| compound | space group | case | theory | remark | result |
|---|---|---|---|---|---|
| ordered LaMo0.5W0.5N3 | R3, No. 146 | lattice parameters set to Lu2MoWN6 values | DFT-HSE06 | - | calculated minimum vertical band gap 1.970 eV; median energy of optical transitions 4.619 eV |
| V3Fe4Ga | Pmmm | - | rVV10 | - | bulk elastic modulus 214 GPa |
| Fe6InGaB | P-6, No. 174 | NM calculation | DFT (LDA) | doubtful: it includes the strain energy of another functional's geometry | E − EFM (reference started ferromagnetic) 104.5 meV per Fe atom |
| TiAl2 | Pmmn, No. 59 | -0.75% (001) biaxial strain | DFT-PBEsol | - | average DOS within approximately ±0.2 eV of the Fermi level 0.724 states/eV per atom; strain energy 1.290 meV/atom; mean in-plane stress σ∥ (positive = tensile) -1.454 GPa |